Calculated properties

B at an interstitial site (B_{i}) in quartz (SiO2) (P3_221, no. 154) (total magnetic moment 0 μB for q = +1 and 1 μB for q = 0, metastable configuration at q = 0) was studied in DD-r²SCAN (remark: one charge is never the lowest (negative U); from an extrapolated curve; such values missed their lab check), where its relaxation energy (charge 0, from the geometry of charge +1) equals 1.87 eV and its Huang Rhys factor (charge 0, from the geometry of charge +1) equals 71. Within r²SCAN on HSE06 geometries, Ni at an interstitial site next to a substitutional Zn atom (Ni_{i}–Zn_{Si}) in Si (defect charge 0, total spin 1, approximate point group C3v) (remark: the ground state is unsure) is found to have a net spin on all the Ni atoms of 0.65 electrons, a net spin on all the Si atoms of 1.18 electrons and a net spin on all the Zn atoms of 0.17 electrons. the gas-phase dissociative ionization e⁻ + W(vtms)(CO)4 → W(CO)4 + SiMe3(vinyl)⁺ + 2 e⁻ (vtms: vinyltrimethylsilane) was studied in PBE0-D3(BJ)//ωB97X-D3(BJ) (remark: not checked against measurements), where its thermochemical threshold energy at 0 K equals 11.00 eV. Within LAK on r²SCAN geometries, cubic SrTiO3 (Pm-3m) with Sb on 3.7% of the Ti sites (6.2×10²⁰ cm⁻³) (periodic array of neutral dopants, at the undoped r2SCAN lattice, no spin-orbit coupling) (remark: not checked against measurements; forms that distort the whole host were lower) is found to have a Fermi level above the conduction band edge of 0.105 eV. Within r²SCAN+rVV10, ZrS2 (P-3m1, no. 164) (1T polytype, shear on the (0001) plane along [2-1-10], all other stress components relaxed) (remark: the indices depend on the axes' setting, which may be turned 180° about c from the usual one) is found to have a shortest Zr-S distance (among the unstrained crystal's neighbours, at the highest stress) of 2.56 Å and a longest Zr-S distance (among the unstrained crystal's neighbours, at the highest stress) of 2.57 Å. An O atom (bonded to 1 In and 2 Zn; 2.94 Å from the defect) at an O vacancy holding one H (charge -1; as H on metal; the missing O was bonded to 1 Ga and 2 Zn; nearest metals Ga at 1.6 Å, Zn at 1.7 Å, Zn at 2.3 Å, Zn at 3.1 Å and Zn at 3.2 Å) in amorphous indium gallium zinc oxide with an atomic ratio of In:Ga:Zn = 1:1:4 was studied in r²SCAN (remark: not checked against measurements; a learned potential made the glass; metals trap two of the electrons, and in HSE06 such forms are almost never as stable as charge +1; without the cell's charged background, about 0.2 eV higher per unit of positive charge; with the core hole its sign may differ), where its initial-state O 1s binding-energy shift (relative to its element's mean in the defect-free film) equals -0.08 eV and its initial-state O 1s binding-energy shift (relative to the same atom without the defect) equals -0.01 eV. Within RPBE//r²SCAN+rVV10, the etch step CF4(g) → CF2 (on 1 O) + 2 F (each on 1 Al), with the surface's O-Al formed, and O-Al parted (CF4 breaking its C-F bond) on bare α-Al2O3(0001) (1.37 nm² cell) (remark: not checked against measurements) is found to have an activation barrier (from the adsorbed state) of 1.73 eV, a transition-state energy (relative to the separated reactants) of 1.86 eV, a reverse barrier of 3.86 eV and an overall barrier (largest rise from any state to a later one) of 1.86 eV. Within PBE0-D3(BJ)/SMD//B3LYP-D4, the aqueous cleavage of the Si-C bond of SiF3-CH=CH2 (a cluster model of a low-k film, as made or after a plasma) by F⁻ (explicit solvation by 3 further H2O, 1 mol dm⁻³ etchant, by an associative mechanism) (remark: this method missed its lab check; no saddle was found, so a constrained structure stands in for it; in ωB97M-V/SMD it lies below a neighboring minimum, so is no barrier from that side) is found to have a Gibbs energy of the first transition state relative to the separated reactants (Si-F forms, 25 °C) of 31.5 kJ/mol. Within r²SCAN+rVV10, a shorted capacitor of wurtzite Al0.67Sc0.33N (0001) on Ti-ended TiN(111) and under W(110) (8 cation planes thick, ordered alloy with zigzag chains of the rarer cation, rock-salt TiN and bcc W strained to fit the film, abrupt single-domain model, polarized away from the top interface, planes counted from the interface that the polarization points away from) (remark: not checked against measurements; the bottom electrode is strained by up to 5.6%) is found to have an out-of-plane polar cation-anion offset in cation plane 1 of 0.55 Å, an out-of-plane polar cation-anion offset in cation plane 2 of 0.53 Å, an out-of-plane polar cation-anion offset in cation plane 3 of 0.53 Å, an out-of-plane polar cation-anion offset in cation plane 4 of 0.53 Å, an out-of-plane polar cation-anion offset in cation plane 5 of 0.53 Å and an out-of-plane polar cation-anion offset in cation plane 6 of 0.53 Å. the gas-phase dissociation BMe2Ph → BMePh + CH3 was studied in CCSD(T)//ωB97X-D3(BJ) (remark: not checked against measurements), where its bond dissociation energy at 0 K equals 4.41 eV. Within HSE06, a Zn substitutional on Ga next to a Cd substitutional on Ga (Zn_{Ga}–Cd_{Ga}) in GaN (M_tot = 2 μ_B at q = 0, M_tot = 1 μ_B at q = -1) (remark: from an extrapolated curve; such values missed their lab check) is found to have a relaxation energy (charge 0, from the geometry of charge -1) of 0.30 eV and a Huang Rhys factor (charge 0, from the geometry of charge -1) of 7.5. The band of the C-H stretch of CH bonded to two C and N (2 modes per cell) at the reacting site after the step SiH3(NiPr2) → SiH3* + NiPr2* on clean Ru(0001) (slab model with a cell area of 1.0 nm²) was studied in rev-vdW-DF2 (remark: not checked against measurements; the product may have lower forms), where its infrared intensity (per cell, field normal to the surface) equals 34 km/mol. The reaction H(g) → H(surface) on Ge(111) with a full top-site H termination (one H per top Ge atom) after adsorbing 9.6 H per nm² (in-plane supercell area: 1.25 nm2) was studied in HSE06//r²SCAN+rVV10 (remark: r2SCAN+rVV10 missed its lab check on metals; a rebuilt layer, which a real surface needn't reach), where its mean reaction energy (from zero up to this coverage) equals -2.07 eV. a substrate-free Hf0.5Zr0.5O2 film with a thickness of 8 cation layers, cut parallel to the (101) plane of the polar Pca21 crystal (polar axis ∥ c, Hf–Zr alternating planes, -1.5% biaxial strain, 1(OH⁻ on +P face + H⁺ on −P face) per 36 Å²) was studied in r²SCAN+rVV10 (remark: not checked against measurements; the bare film is only metastable; sensitive to the arrangement of H), where its change in ionisation energy from the bare film (from the bulk band edge, mean of both faces) equals -0.41 eV. A surface Pt atom (bonded to 9 Pt, and to Br of the adsorbate; level with the adsorbate-free surface's top heavy atom; one of 3 alike) beside reacted HBr (split into Br (on Pt) and H (on Pt)) on bare Pt(111) (coverage 0.94 per nm²) was studied in r²SCAN ΔSCF on r²SCAN+rVV10 geometries (remark: other products may be lower), where its core-level Pt 4f7/2 binding energy (from the Fermi level, calibrated to one measured line) equals 70.98 eV, its core-level Pt 4f7/2 binding-energy shift (relative to the substrate's own line) equals -0.08 eV, its initial-state part of the Pt 4f7/2 shift (relative to the substrate's own line) equals -0.22 eV and its final-state (screening) part of the Pt 4f7/2 shift (relative to the substrate's own line) equals 0.14 eV. Pt on Al's site in Al7BN8 (Cm) (an ordered alloy, on the 4b site with 4 N neighbours at a mean 1.90 Å) was studied in r²SCAN with HSE06 band edges (remark: spin-orbit coupling matters here, and is left out; less sure for a partly filled d or f shell; the host's gap may be too narrow), where its transition level above valence band (+2/+1) equals 0.81 eV, its transition level below conduction band (+2/+1) equals 4.28 eV, its transition level above valence band (+1/0) equals 2.18 eV, its transition level below conduction band (+1/0) equals 2.91 eV, its transition level above valence band (0/-1) equals 2.79 eV and its transition level below conduction band (0/-1) equals 2.30 eV. A Ga atom (bonded to 5 O; 2.48 Å from the defect) at interstitial H (charge -1; as a hydroxyl; nearest metals Ga at 2.5 Å, Ga at 2.5 Å, Ga at 2.7 Å, Ga at 2.9 Å and Ga at 3.1 Å) in non-crystalline Ga2O3 was studied in LAK on r²SCAN geometries (remark: such values missed their lab check; a learned potential made the glass; metals trap two of the electrons), where its quadrupole coupling C_Q of ⁷¹Ga equals -5.8 MHz. the intermediate in the aqueous cleavage of the Ti-N bond of TiF3-NHTi(OH)3 (a cluster model of the oxidised surface of a nitride of Ti) by F⁻ (3 further explicit waters, etchant at 1 mol/L, a path on which the metal first binds the new group; at this point: with the bond whole and a new group other than water on the metal) was studied in ωB97M-V/SMD//B3LYP-D4, where its Ti-N Wiberg bond order (bond to the leaving group) equals 0.51, its intrinsic atomic orbital charge on the central Ti equals 1.64 e, its intrinsic atomic orbital charge on the leaving N equals -0.96 e and its Ti-O Wiberg bond order (new bond) equals 0.35. Within harmonic transition-state theory on RPBE//rev-vdW-DF2, CH3CH(CH)NCHCNC(CH3)CH3* dissociation into CH3C(CH3)NCCHN* and CH3CHCH* on the Co/Si-terminated CoSi2(110) surface is found to have a log10 of the forward rate constant in s⁻¹ (200 °C) of 6.5, a log10 of the forward rate constant in s⁻¹ (300 °C) of 7.7, a log10 of the forward rate constant in s⁻¹ (400 °C) of 8.6 and a log10 of the backward rate constant in s⁻¹ (300 °C, per site at unit coverages) of 1.5. Within RPBE//rev-vdW-DF2, surface-bound CCHCHCHC on (210)-oriented TiSi (silicon termination, axial lengths b < c < a) (remark: the same calculation in rev-vdW-DF2 missed its lab check) is found to have a formation energy (against CH4(g) and H2(g)) of 7.61 eV. A W substitutional on Mg (W_{Mg}) in MgZnO2 (Pmc2_1, no. 26) (chemically ordered alloy) was studied in r²SCAN, where its Bader charge of the W atom (defect charge +4) equals 2.99 e, its Bader charge of the W atom (defect charge +3) equals 2.63 e, its Bader charge of the W atom (defect charge +2) equals 2.27 e and its Bader charge of the W atom (defect charge +1) equals 1.85 e. Within r²SCAN ΔSCF on HSE06 geometries, a Si atom (bonded to 3 O at 1.59 to 1.73 Å and 1 N at 1.68 Å; 1.8 Å from the defect's centre; 1.4 Å into the amorphous Si4O5N2 from the interface) at an N vacancy (charge +1; 1.9 Å into the amorphous Si4O5N2 from the interface) in a stack of Si4O5N2/Si(001) stack (remark: atoms' shifts narrowly missed their lab check; one small model of the interface; atoms move off their sites; the frozen core made Si's shifts 12% too large in test molecules; includes this model's interface dipole) is found to have a core-level Si 2p binding-energy shift (relative to the mean line inside the Si without the defect) of 4.32 eV. Within r²SCAN+rVV10, polar orthorhombic (Pca21) HfO2 with Sc on 12.5% of the cation sites and compensating vacancies on 3.12% of the O sites (clamped to the polar phase's (111) plane at -2% biaxial strain, in its own lowest orientation, one quasi-random Hf28Sc4O62 cell) is found to have a volume per cation site of 32.47 Å³ and a mean in-plane stress (positive if tensile) of -6.6 GPa. Within r²SCAN molecular dynamics, the Sb recoil in AlSb (F-43m, no. 216) ([-0.2 -1 -0.57] recoil in a 144-atom cell at 0 K, 4-fold Al coordination, launched 29° from the vector to a bonded neighbour, initial line of flight passing 1.3 Å from the Al atom 2.3 Å ahead) is found to have a greatest kinetic energy of any other atom (after a recoil of 17.2 eV) of 4.1 eV. Within ωB97M-V//ωB97X-D3(BJ), the gas-phase protolysis Sc(Me-amd)Cp2 + HCl → Sc(Me-amd)CpCl + CpH (Me-amd: N,N'-dimethylacetamidinate) (remark: this method missed its lab check on transition metals' reaction enthalpies) is found to have a reaction enthalpy at 298 K of -28.1 kJ/mol, a Gibbs energy of reaction at 100 °C and 1 bar of -44.1 kJ/mol, a Gibbs energy of reaction at 200 °C and 1 bar of -48.2 kJ/mol, a Gibbs energy of reaction at 300 °C and 1 bar of -52.2 kJ/mol and a Gibbs energy of reaction at 400 °C and 1 bar of -56.1 kJ/mol. Within HSE06, a Ti substitutional on Hf next to a Ba substitutional on Hf (Ti_{Hf}–Ba_{Hf}) in monoclinic HfO2 (charge -1, spin 1/2, about C1 symmetry, nucleus: O with 1 O at 2.04 Å and 3 Hf at 2.11 to 2.23 Å, with the most spin) (remark: this charge is never the stable one) is found to have a net p spin on the atom (in its PAW sphere) of 0.510 electrons. Within LAK on r²SCAN geometries, a Ga atom (bonded to 5 O; 3.94 Å from the defect) at an O vacancy holding one H (charge -1; as H on metal; the missing O was bonded to 2 In and 2 Zn; nearest metals Zn at 1.9 Å, In at 2.2 Å, In at 2.3 Å, Zn at 2.3 Å and Zn at 3.0 Å) in amorphous indium gallium zinc oxide with an atomic ratio of In:Ga:Zn = 3:1:1 (remark: such values missed their lab check; a learned potential made the glass; it may ionize in a larger cell; metals trap two of the electrons, and in HSE06 such forms are almost never as stable as charge +1) is found to have a quadrupole coupling C_Q of ⁷¹Ga of 14.1 MHz. V_O near the HfO2/GaAs(001) interface (Ga-terminated GaAs) (0.4 Å into the amorphous HfO2 from interface 2, the lower cation-terminated (001) face of GaAs against HfO2, at a site bonded to 2 Ga + 1 Hf) was studied in HISS (remark: one site in one model; shallow levels aren't counted; a lower structure may be missing), where its stable charge with the Fermi level at the VBM of GaAs equals 2 e and its stable charge with the Fermi level at the CBM of GaAs equals 0.00 e. Within RPBE//rev-vdW-DF2, the loss of one N atom from adsorbed N2O to the Ir(111) surface, leaving NO* and N*, at a PF3 precoverage of 2.9 per nm² (periodic surface cell of 1.03 square nanometres) (remark: the barrier may be too high, as the path starts above the reactants' lowest state; the saddle has no imaginary mode on a rigid slab; an earlier saddle may be higher; the reactant is unbound in this method, so this means little) is found to have an activation barrier from the adsorbed reactant of 0.53 eV. An In atom (bonded to 6 O at 2.13 to 2.46 Å) in amorphous indium gallium zinc oxide with an atomic ratio of In:Ga:Zn = 4:1:1 (no defects, quench #6) was studied in r²SCAN (remark: such values missed their lab check, which had only other elements; a learned potential made the glass), where its quadrupole coupling C_Q of ¹¹⁵In equals 201 MHz and its field-gradient asymmetry η equals 0.21. Within PBEsol on r²SCAN geometries, Mg on Al's site in Mo3Al (Pm-3n) (remark: not checked against measurements) is found to have a solution energy (against bulk Mg and bulk Al) of 1.87 eV. Re on Nb's site in NbB2 (P6/mmm) was studied in r²SCAN (remark: not checked against measurements; the ideal crystal is unstable in this method), where its solution energy (against bulk Re and bulk Nb) equals 2.98 eV.